{"compound": "PaHg", "space_group": "P-6m2", "method": "DFT (r2SCAN)", "optical dielectric constant (real part, 633 nm)": -9.2, "dielectric loss factor ε″ at 633 nm wavelength": 22}
{"compound": "Ac2PuTe3", "space_group": "No. 71", "method": "r²SCAN+rVV10", "unsigned on-site spin magnetic moment (Pu, w/ SOC) [Bohr magnetons]": 5.23}